compound	space group	method	ΔE$_{f}$ [eV per atom]
La$_{5}$Pb$_{2}$Sb	No. 55	r2SCAN+rVV10	-0.9
HgMoN₂	P6₃mc, hexagonal	r2SCAN+rVV10	0.0